Simulation summary

am-HfO2 with a surface OH concentration of 6.7 per nm², Cl atom (bonded to Si, and to Hf of the surface; one of 2 alike) of intact adsorbed SiMeCl3, areal coverage of 0.84 per square nanometer by r2SCAN on r2SCAN+rVV10 geometries (remark: one small patch, and a learned potential made the glass; at best metastable, as a reacted form is lower; a bond of the surface opens) => Bader charge on Cl in the ground state -0.74 e, Bader charge on core-ionised Cl, counting the hole's positive charge 0.00 e, screening electrons gained by the adsorbate with the core hole (Bader count, which overstates charge transfer) 0.17
hydroxylated monoclinic ZrO2(-111), with 4.5 bridging OH per nm², Cl atom (in CH3AlCl; bonded to Al, and to Zr of the surface) of the adsorbed product of the step O-H* + AlMe2Cl → O-AlMeCl* + CH4, coverage 0.75 per nm² by r2SCAN on r2SCAN+rVV10 geometries (remark: the product may have lower forms) => Bader charge on Cl in the ground state -0.80 e, Bader charge on core-ionised Cl, counting the hole's positive charge -0.01 e, screening electrons gained by the adsorbate with the core hole (Bader count, which overstates charge transfer) 0.18